Computed values

Formula  Method  Total magnetic moment per atom [μ_B/atom]
marcasite FeTe$_2$  r2SCAN  0.00